Crystal & Space group & Functional & Volume per atom [Å³/atom] \\
\hline
Pt2Co5Ni & Immm & MACE-MPA-0 (machine-learned potential) & 12.4 \\